the reactant complex of the gas-phase oxidative addition NiCl2 + CH3OH → NiH(CH3O)Cl2, triplet; r2SCAN-D4//ωB97X-D3(BJ) (remark: not checked against measurements); enthalpy at 298 K relative to the separated reactants -89.9 kJ/mol
protolytic elimination of CH4 from Al(CH3)(NH2)2 + NH3 to form Al(NH2)3 in the gas phase; PW6B95-D3(BJ)//ωB97X-D3(BJ); reaction enthalpy at 298 K -82.7 kJ/mol
first transition state in the aqueous cleavage of the Si-O bond of Si(OH)3-OH by OH⁻, 6 further explicit waters, etchant at 1 mol/L, associative path; at this point: Si-O forms and H transfer; ωB97M-V/SMD//B3LYP-D4; Si-O Wiberg bond order (bond to the leaving group) 0.73; intrinsic atomic orbital charge on the central Si 1.89 e; intrinsic atomic orbital charge on the leaving O -0.92 e; Si-O Wiberg bond order (forming bond) 0.22
amorphous mixed oxide of indium, gallium and zinc in the atomic proportions 2:3:1, Ga atom (bonded to 4 O; 2.93 Å from the defect) at an O vacancy holding two H (charge +2; as one H on metal and a hydroxyl; the missing O was bonded to 2 In and 1 Ga; nearest metals Ga at 1.8 Å, In at 2.1 Å, In at 2.5 Å, Ga at 2.9 Å and Zn at 3.1 Å); r2SCAN (remark: such values missed their lab check; a learned potential made the glass); quadrupole coupling C_Q of ⁷¹Ga 8.4 MHz; field-gradient asymmetry η 0.62
SiCl3N(C(CH3)(NCH(CH3)2))(CH(CH3)2) adsorbed on Ni/Si-terminated NiSi(010) (axes b < a < c); rev-vdW-DF2 (remark: a lower, chelated state may have been missed); shortest bond from adsorbate C to surface Si 2.08 Å; shortest bond from adsorbate N to surface Si 1.76 Å; C-C bond length within the adsorbate 1.53 Å; longest C-N bond length within the adsorbate 1.50 Å; N-Si bond length within the adsorbate 1.73 Å; longest Si-Cl bond length within the adsorbate 2.07 Å
reaction Ti(CH3)Cl3* → Ti(CH2)Cl3* + H* on Al-terminated γ-TiAl(110) precovered with 17.5 Al per nm², surface cell area 1.37 nm²; rev-vdW-DF2 (remark: DFT didn't follow the whole path); C-H distance in the transition state (breaking bond) 1.53 Å; magnitude of the transition state's imaginary frequency (rigid slab) 1166 cm-1; net Bader charge on the adsorbate in the transition state -1.59 e
reaction Sc(Me-amd)Cp2* → Sc(Me-amd)(Cp)* + (Cp)* on Al/Sc-terminated Al3Sc(111) precovered with 6.9 CH3 per nm², 2.03 nm² cell, Me-amd: N,N'-dimethylacetamidinate; optB88-vdW//rev-vdW-DF2 (remark: the same calculation in rev-vdW-DF2 missed its lab check on clean surfaces' barriers; only an estimate, as no saddle converged); activation barrier from the adsorbed reactant 1.88 eV; energy of the transition state relative to the gas-phase reactant 0.94 eV
pristine TiN(100), one impact of a neutral 5 eV Cl atom, 0 K slab, normal-incidence trajectory whose line lies 1.08 Å from N at the top and 1.12 Å from Ti 0.2 Å under the top, taken at the projectile's force maximum; r2SCAN+rVV10 on r2SCAN geometries (remark: not checked against measurements; one trajectory, not a mean); potential energy (relative to the slab at rest and the projectile far away) 2.42 eV
B4 zinc oxide, Cr substitutional on Zn, ground-state structure at each charge state q; HSE06 (remark: not checked against measurements); lowest principal value of the elastic dipole (positive if it expands the crystal) (charge +2, Fermi level at the valence band top) 3.4 eV; middle principal value of the elastic dipole (positive if it expands the crystal) (charge +2, Fermi level at the valence band top) 6.0 eV; highest principal value of the elastic dipole (positive if it expands the crystal) (charge +2, Fermi level at the valence band top) 6.0 eV
amorphous Ga-Zn oxide (Ga:Zn = 2:1), O atom (bonded to 3 Ga at 1.85 to 1.98 Å), defect-free, quenched sample 7; LAK on r2SCAN geometries (remark: such values missed their lab check; a learned potential made the glass); quadrupole coupling C_Q of ¹⁷O 5.32 MHz
zinc-blende ZnSe (F-43m), vacancy of Se next to a vacancy of Zn, charge 0, atom: Zn with 4 Se at 2.40 to 2.49 Å, 3.9 Å from the defect; HSE06 ΔSCF on r2SCAN geometries (remark: such values missed their lab check, which had only other elements); core-level Zn 2p binding-energy shift (relative to the perfect crystal) -0.34 eV
Sn_Zr in a-Zr41Si11N48, unweighted average over sites; PBEsol on r2SCAN geometries (remark: not checked against measurements; a learned potential made the glass); substitution energy (against bulk Sn and bulk Zr) 4.28 eV
carbon (C) (Fd-3m), Sn–Mg defect pair (Sn_C–Mg_C), charge +2, spin 1, about C3v symmetry, nucleus: C with 3 C at 1.50 to 1.51 Å and 1 Sn at 2.01 Å, with the most spin, mean of 3 alike; r2SCAN on HSE06 geometries (remark: probably depends on the cell's size); net spin on the atom (in its Voronoi cell) 0.199 electrons
silver (Ag) (Fm-3m), Nb on Ag's site at the intrinsic stacking fault on (111); r2SCAN (remark: not checked against measurements); segregation energy (on the site nearest the fault plane, negative if bound) 0.046 eV; segregation energy (on the lowest site near the fault, negative if bound) 0.005 eV
amorphous mixed oxide of indium, gallium and zinc in the atomic proportions 1:2:1, In atom (neighbours O at 2.08, 2.16, 2.21, 2.25 and 2.33 Å; nearest metal Zn at 2.99 Å; 2.83 Å from the defect) at interstitial H (charge +1; as a hydroxyl; nearest metals Ga at 2.5 Å, Zn at 2.5 Å, Zn at 2.6 Å, In at 2.8 Å and Ga at 3.0 Å); r2SCAN (remark: such values missed their lab check, which had only other elements; a learned potential made the glass); quadrupole coupling C_Q of ¹¹⁵In -231 MHz; field-gradient asymmetry η 0.19
Al(111) (clean surface), N atom (bonded to 2 C and Zr, and to Al of the surface; one of 2 alike) of intact adsorbed ZrCp(NMe2)3, adsorbed at a surface density of 0.91 × 10¹⁴ per cm²; r2SCAN ΔSCF on r2SCAN+rVV10 geometries (remark: not checked against measurements; partly dissociated, with a bond stretched by over 18%); core-level N 1s binding-energy shift (relative to N bonded to 2 C and Zr in gaseous ZrCp(NMe2)3, a mean over 3 such atoms, after adding the adsorbate-free surface's work function) -0.12 eV; initial-state part of the N 1s shift (relative to N bonded to 2 C and Zr in gaseous ZrCp(NMe2)3, a mean over 3 such atoms, after adding the adsorbate-free surface's work function) 1.79 eV; final-state (screening) part of the N 1s shift (relative to N bonded to 2 C and Zr in gaseous ZrCp(NMe2)3, a mean over 3 such atoms, after adding the adsorbate-free surface's work function) -1.91 eV
N on O's site near the interface of amorphous Al2O3 on β-Ga2O3(-201), distance into β-Ga2O3 from interface 1: 3.3 Å; HSE06 (remark: one site in one model; a metastable level; an unsure charge correction; this method missed its lab check); transition level above valence band of β-Ga2O3 (+4/+3) 0.98 eV
surface reaction CH3F_ads → CH3_ads + F_ads on single-crystal Pt(111); r2SCAN+rVV10//rev-vdW-DF2 (remark: not checked against measurements); reaction energy (each species adsorbed separately) -0.12 eV
bulk GaF3 (R-3c), etch reaction GaF3(s) + DME(g) → GaF3(DME)(g) (DME = 1,2-dimethoxyethane); ωB97M-V//r2SCAN+rVV10 (remark: only r2SCAN+rVV10 has a lab check's verdict); overall reaction energy per atom removed 1.23 eV
monoclinic ZrO2 (P21/c), Mn on Zr's site, net spin 3 μB at charge 0 and 4 μB at charge -1; HISS (remark: the host also self-traps holes; such values missed their lab check); vertical emission energy if radiative (hole capture at charge -1) 0.71 eV; vertical photoionization energy (hole release from charge 0) 3.57 eV
H interstitial in amorphous In-Sn-Zn-O (In:Sn:Zn = 4:1:1), +1 charge, hydroxyl H on an O linked to In at 2.10, 2.14 Å, next O at 1.72 Å from H; r2SCAN (remark: a learned potential made the glass; this method's wavenumbers just missed their lab check); harmonic O-H stretch wavenumber 3268 cm-1; O-H bond length 0.986 Å; Bader charge of H 0.61 e
non-crystalline In-Ga oxide of metal composition In:Ga = 1:2, O atom (bonded to 3 Ga at 1.87 to 2.05 Å), quenched structure 5, no defects; r2SCAN with semicore states (remark: such values missed their lab check; a learned potential made the glass); quadrupole coupling C_Q of ¹⁷O 4.72 MHz
monoclinic HfO2 (P21/c), Sc on Hf's site next to Si on Hf's site, charge -2, C1 symmetry; HSE06 at r2SCAN's lattice; mean distance from Si to 3 O neighbours (for the defect's Si) 1.665 Å
beta-gallium oxide (C2/m), Li–Fe defect pair (Li_Ga–Fe_Ga), ground-state structure at each charge state q; HSE06 (remark: the supercell may bias an open shell's anisotropy; not checked against measurements); change in formation energy at a hydrostatic volume change of -1.5% (charge -1, Fermi level at the valence band top) -3 meV; change in formation energy at a hydrostatic volume change of +1.5% (charge -1, Fermi level at the valence band top) -8 meV; change in formation energy at -2% biaxial strain in the (001) plane (charge -1, Fermi level at the valence band top) -70 meV; change in formation energy at +2% biaxial strain in the (001) plane (charge -1, Fermi level at the valence band top) -88 meV; change in formation energy at -1% strain under uniaxial stress along [100] (charge -1, Fermi level at the valence band top) 4 meV; change in formation energy at +1% strain under uniaxial stress along [100] (charge -1, Fermi level at the valence band top) -15 meV